First-principles data

| crystal | space group | method | result |
|---|---|---|---|
| TiNiIrPt | Pmmm | r²SCAN | states at Fermi level with spin-orbit coupling 0.36 per eV per atom; cohesive energy with spin-orbit coupling 5.94 eV/atom |
| LaAuSb2 | I4/mmm | r²SCAN+rVV10 | states at Fermi level with spin-orbit coupling 0.24 per eV per atom |
| Ta4VS8 | P63/mmc | r²SCAN | states at Fermi level with spin-orbit coupling 0.32 per eV per atom; cohesive energy with spin-orbit coupling 5.79 eV/atom |
| Ca2Pt4ZnSn3 | P-4m2 | r²SCAN | states at Fermi level with spin-orbit coupling 0.55 per eV per atom |
| Ba8InSn2 | C2/m | r²SCAN | states at Fermi level with spin-orbit coupling 0.32 per eV per atom |
| ScHf3Ir2 | Pmc21 | r²SCAN | states at Fermi level with spin-orbit coupling 0.74 per eV per atom; cohesive energy with spin-orbit coupling 6.66 eV/atom |
| SrYPt4Si4 | P4mm | r²SCAN | states at Fermi level with spin-orbit coupling 0.41 per eV per atom |
| Hf3Cu4Si4 | Immm | r²SCAN | states at Fermi level with spin-orbit coupling 0.27 per eV per atom; cohesive energy with spin-orbit coupling 5.27 eV/atom |
| Sr3RhAu2 | Pnma | r²SCAN | states at Fermi level with spin-orbit coupling 0.56 per eV per atom |
| Nb5W4Al | P4/mmm | r²SCAN | states at Fermi level with spin-orbit coupling 0.43 per eV per atom; cohesive energy with spin-orbit coupling 6.65 eV/atom |
| InSb2Te | C2/m | r²SCAN+rVV10 | states at Fermi level with spin-orbit coupling 0.37 per eV per atom |
| NiPt6Al | Fmmm | r²SCAN | states at Fermi level with spin-orbit coupling 0.88 per eV per atom; cohesive energy with spin-orbit coupling 5.21 eV/atom |
| CsCuAm2Se4 | Cmcm | r²SCAN+rVV10 | states at Fermi level with spin-orbit coupling 0.86 per eV per atom |
| MnAu3 | P63/mmc | r²SCAN | states at Fermi level with spin-orbit coupling 0.36 per eV per atom |
| Ti2CrPt2CuAl2 | P-4m2 | r²SCAN | states at Fermi level with spin-orbit coupling 0.35 per eV per atom; cohesive energy with spin-orbit coupling 4.97 eV/atom |
| Zr4Mn3Ir | P2/m | r²SCAN | states at Fermi level with spin-orbit coupling 0.73 per eV per atom; cohesive energy with spin-orbit coupling 5.06 eV/atom |
| Ti2Mn2CoIrGe2 | P-4m2 | r²SCAN | states at Fermi level with spin-orbit coupling 0.02 per eV per atom |
| Ba4IrAg | C2/c | r²SCAN | states at Fermi level with spin-orbit coupling 0.40 per eV per atom |
| Ca2IrZnN | P4/mmm | r²SCAN | states at Fermi level with spin-orbit coupling 0.25 per eV per atom; cohesive energy with spin-orbit coupling 3.98 eV/atom |
| Rb3LiHg2F9 | P-3m1 | r²SCAN | states at Fermi level with spin-orbit coupling 0.16 per eV per atom |
| GeSbTe3 | R3m | r²SCAN+rVV10 | states at Fermi level with spin-orbit coupling 0.53 per eV per atom |
| ZrAt2Br | Cmcm | r²SCAN+rVV10 | states at Fermi level with spin-orbit coupling 0.30 per eV per atom |
| Au2F | P4/nmm | r²SCAN | states at Fermi level with spin-orbit coupling 0.14 per eV per atom |
| URh2Si2 | I4/mmm | r²SCAN | states at Fermi level with spin-orbit coupling 0.61 per eV per atom |
| SrBiAs | P21/m | r²SCAN+rVV10 | states at Fermi level with spin-orbit coupling 0.39 per eV per atom |
| CoPd4Pt3 | C2/m | r²SCAN | states at Fermi level with spin-orbit coupling 1.07 per eV per atom |
| Ta2CoAl3 | R-3m | r²SCAN | states at Fermi level with spin-orbit coupling 0.31 per eV per atom; cohesive energy with spin-orbit coupling 5.51 eV/atom |
| YPtGa5 | P4/mmm | r²SCAN | states at Fermi level with spin-orbit coupling 0.35 per eV per atom |
| Ta2Ni3Pd4 | C2/m | r²SCAN | states at Fermi level with spin-orbit coupling 0.56 per eV per atom |
| SnNb2Te4 | P21/c | r²SCAN+rVV10 | states at Fermi level with spin-orbit coupling 0.03 per eV per atom |
| BaAg2SiTe4 | I222 | r²SCAN+rVV10 | states at Fermi level with spin-orbit coupling 0.016 per eV per atom |
| Pd2AuGe4 | R-3m | r²SCAN | states at Fermi level with spin-orbit coupling 0.34 per eV per atom |